{"formula": "B2 CoFe", "sg": "Pm-3m", "case": "-2% biaxial strain in the (001) plane", "xc": "PBE", "density of states within about 0.2 eV of the Fermi level [states/eV per atom]": 0.740, "mean Fermi velocity [10⁵ m/s]": 3.775, "spin polarisation near the Fermi level [%]": -59.02, "largest spin moment on one atom [μB]": 2.700, "experimental value": "unstrained CoFe (CuZn type, Pm-3m): ordered moment = 3 μB (for Fe, ordered state)"}